DFT results

crystal	symmetry	method	result
sodium calcium cerium sulfide Na3CaCe2S6	C2/m	HSE06	calculated band gap Eg 0.3 eV
CaMnOSe	Cmc21	r2SCAN	largest spin magnetic moment in an atom-centered sphere 3.73 Bohr magnetons; energy of the lowest competing magnetic order relative to the lowest altermagnetic order -41 meV per magnetic atom
Hf2GeN	P63/mmc	r2SCAN	single-crystal elastic constant C11 261 GPa; single-crystal elastic constant C12 117 GPa; single-crystal elastic constant C13 147 GPa; single-crystal elastic constant C33 293 GPa; single-crystal elastic constant C44 131 GPa
CaLa2Cu2 intermetallic	P4/mbm	r2SCAN	bare Drude plasma energy 2.94 eV; smallest eigenvalue of the unscreened plasma frequency tensor 2.83 eV; lowest bulk plasmon energy 10.78 eV; −ε′/ε″ (633 nm) 0.72; opaque-surface solar absorptance α_sol 38 %; visible light transmittance of a 10 nm film 40 %
Sc8C3ON3	R-3m	r2SCAN	number of electrons outside the atoms per formula unit 0.71
thallium mercury zirconium chloride Tl2HgZrCl6	R3	r2SCAN+rVV10	mean Bader atomic volume of thallium 31.3 Å3; mean Bader atomic volume of mercury 46.9 Å3; mean Bader atomic volume of zirconium 11.6 Å3; mean Bader atomic volume of chlorine 31.8 Å3
CsKPaBr6	P-31c	r2SCAN+rVV10	calculated min. direct gap 1.29 eV; calculated SOC-corrected band gap 1.04 eV
cesium rubidium indium phosphide CsRb2InP2	Ibam	r2SCAN	r2SCAN gap without SOC 0.96 eV